compound & theory & remark & energy change on adsorbing an isolated atom on the surface (negative if bound) [eV] \\
\hline
a single O adatom on Cu(110) & PBEsol & not checked against measurements & -5.113 \\